First-principles data

Within r2SCAN meta-GGA, an O atom (bonded to 2 Ga and 1 Zn; 3.29 Å from the defect) at an O vacancy (charge 0; the missing O was bonded to 2 Ga and 1 Zn; nearest metals Ga at 2.3 Å, Zn at 2.7 Å, Ga at 3.1 Å, Ga at 3.2 Å and Zn at 3.5 Å) in amorphous InGaZnO4 (a-InGaZnO4) (remark: not checked against measurements; a learned potential made the glass; includes a lasting rearrangement of the glass; with the core hole its sign may differ) is found to have an O 1s binding energy shift without final-state effects, relative to the O average in the defect-free film of 0.18 eV and an O 1s binding energy shift without final-state effects, relative to the same atom in the absence of the defect of 0.06 eV.